Q: What does HSE06 give for Ti3VCN3 [R3m]?
A: The density of electronic states g(E) within roughly 0.2 eV on either side of the Fermi level is 0.316 states/eV per atom.